At the DD-PBE0 level, H_i in a-SnO2 (remark: a learned potential made the glass; not checked against measurements) shows a sample-to-sample spread (1σ) in the +1/-1 transition level, with each charge at its most stable site and only the hydride form at charge -1 of 0.07 eV.